Calculated properties

r2SCAN meta-GGA gives V_Pt (q = 0) (next to 4 Al and 8 Pt) in AlPt₆Zr (space group P4/mmm, no. 123) (32-atom supercell) a mean radial displacement of the defect's first coordination shell (positive outward) of -0.051 Å and a maximum change in position of a host atom of 0.059 Å. r2SCAN meta-GGA predicts that a sheet of ZrTiS4 (space group P2/m) (1 layer) has a hole effective mass (harmonic mean over directions) of 0.217 m0. r2SCAN meta-GGA gives Rh substituting for Mg (site 1 of 2) in Mg2SiO4 (space group P-3m1) (1 in 12) a substitution energy E_sub of 6.5 eV. DFT (PBEsol) gives AuIn₂Pd₈ (space group Immm, no. 71) a lowest optical phonon frequency at Γ (imaginary shown as negative) of 51.92 cm⁻¹. r2SCAN meta-GGA gives O₈Ti₃Zr (space group Pm, no. 6) a lowest photon energy hν with α ≥ 10 μm⁻¹ of 3.468 eV, a R(589 nm) of 18.27 %, a RI at 589 nm of 2.493, an absorption index k at 589 nm of 0.000 and a RI at 193 nm of 2.284. r²SCAN-L gives a neutral Zn-on-Hg antisite (site 1 of 2) in CdHgZnTe3 (space group P3m1) (36-atom cell, from the pure elements) (remark: doubtful: it includes the strain energy of another functional's geometry) a formation enthalpy of -0.9 eV. r2SCAN meta-GGA gives the (100) surface of BaMgCu (space group P4/nmm) (6.5 Å film) a work function φ of 2.7 eV. HSE06 hybrid DFT gives ScAu8Ga2 (space group C2/m) a density of states within about 0.4 eV of the Fermi energy of 0.224 states/eV per atom. optB88-vdW predicts that Te_As (site 1 of 2) in As₄La₅Sb (space group Immm, no. 71) (1 out of 12) has a density of states within about 0.4 eV of the Fermi energy of 0.156 states/eV per atom. HSE06 hybrid DFT gives the (100) surface of ZnVO3 (space group Pnma) (5.1 Å film) (remark: doubtful: it includes the strain energy of another functional's geometry) a surface formation energy of 0.8 J m⁻². rev-vdW-DF2 gives Ba₃O₉ScZr₂ (space group P-3m1, no. 164) a density of states within about 0.4 eV of the Fermi energy of 0.587 states/eV per atom. DFT-LDA predicts that CdCoOS (space group P4/nmm, no. 129) has a magnetization M of 0.2 μB/atom.